{"compound": "gas-phase reaction CF2CO → CF2 + CO", "method": "a collision-limit estimate on PBE0-D3(BJ) with Lindemann falloff", "remark": "not checked against measurements", "log k upper limit (base 10, k in s⁻¹) at 300 °C and 100 Pa N2": 4.9}
{"compound": "gas-phase reaction Al(N(CH3)2)2(CH3) → Al(N(CH3)2)(CH3N)(CH3) + CH3", "method": "a collision-limit estimate on ωB97M-V//PBE0-D3(BJ) with Lindemann falloff", "remark": "not checked against measurements", "log k upper limit (base 10, k in s⁻¹) at 300 °C and 100 Pa N2": -12.9}
{"compound": "gas-phase reaction Al(N(CH3)2)2Cp → Al(N(CH3)2)(CH3N)Cp + CH3", "method": "a collision-limit estimate on r2SCAN-D4//PBE0-D3(BJ) with Lindemann falloff", "remark": "not checked against measurements", "log k upper limit (base 10, k in s⁻¹) at 300 °C and 100 Pa N2": -8.5}
{"compound": "gas-phase reaction W(C6H6)2 → W(C6H6) + C6H6", "method": "a collision-limit estimate on CCSD(T)//PBE0-D3(BJ) with Lindemann falloff", "remark": "not checked against measurements; a ground state's spin is unsure; the products need a change of spin", "log k upper limit (base 10, k in s⁻¹) at 300 °C and 100 Pa N2": -16.7}
{"compound": "gas-phase reaction WF4 → WF3 + F", "method": "a collision-limit estimate on r2SCAN-D4//PBE0-D3(BJ) with Lindemann falloff", "remark": "not checked against measurements; the products need a change of spin", "log k upper limit (base 10, k in s⁻¹) at 300 °C and 100 Pa N2": -30.8}
{"compound": "gas-phase reaction Al(Me-amd)I2 → Al(CH3NC(CH3)NCH2)I2 + H", "system": "Me-amd: N,N'-dimethylacetamidinate", "method": "a collision-limit estimate on ωB97M(2)//PBE0-D3(BJ) with Lindemann falloff", "remark": "not checked against measurements", "log k upper limit (base 10, k in s⁻¹) at 300 °C and 100 Pa N2": -17.9}
{"compound": "gas-phase reaction SiH3I → SiH3 + I", "method": "a collision-limit estimate on CCSD(T)//PBE0-D3(BJ) with Lindemann falloff", "remark": "not checked against measurements", "log k upper limit (base 10, k in s⁻¹) at 300 °C and 100 Pa N2": -14.1}
{"compound": "gas-phase reaction CH3Br → CH3 + Br", "method": "a collision-limit estimate on CCSD(T)//PBE0-D3(BJ) with Lindemann falloff", "remark": "not checked against measurements", "log k upper limit (base 10, k in s⁻¹) at 300 °C and 100 Pa N2": -13.7}